Calculated properties

At the r²SCAN+rVV10 level, Cu substituting for Ga in Mn2Ir2Co2GaSi in P-4m2 (1 in 4) shows a density of states within about 0.4 eV of the Fermi level of 0.458 states/eV per atom, a spin polarisation near the Fermi level of 33.42 %, a net spin moment of the cell of 35.63 μB and a largest spin moment on one atom of 3.493 μB.
At the BEEF-vdW level, Ag2 Ni10 Sb3 Zn1 in P4mm (middle pair) shows a density of states within about 0.4 eV of the Fermi level of 0.643 states/eV per atom.
According to PBEsol+D3(BJ)-ATM, a neutral H monovacancy (site 1 of 3) in neptunium trihydride in P-3m1 (48-atom cell) has a density of states within about 0.4 eV of the Fermi level of 1.101 states/eV per atom, a net spin moment of the cell of 0.000 μB and a largest spin moment on one atom of 2.796 μB.
At the OFR2 level, Ni3Cu4 in I4/mmm shows a density of states within about 0.4 eV of the Fermi level of 0.887 states/eV per atom, a spin polarisation near the Fermi level of -29.55 % and a largest spin moment on one atom of 0.486 μB.
According to GGA-PBEsol, Ba2 Ga3 Pt4 Sb1 in C222 has a density of states within about 0.4 eV of the Fermi level of 0.421 states/eV per atom.
According to GGA-PBEsol, a substitutional Ge impurity at the Si site in beta-zirconium monosilicide in Cmcm (1 in 12) has a density of states within about 0.4 eV of the Fermi level of 0.337 states/eV per atom.
At the GGA-PBEsol level, WMn2 in Fd-3m shows a density of states within about 0.4 eV of the Fermi level of 1.269 states/eV per atom.
According to rVV10+SOC, a substitutional Ce impurity at the La site in La2 Mg1 Si2 in P4/mbm (1 in 12) has a density of states within about 0.4 eV of the Fermi level of 0.726 states/eV per atom, a net spin moment of the cell of 0.004 μB and a largest spin moment on one atom of 0.006 μB.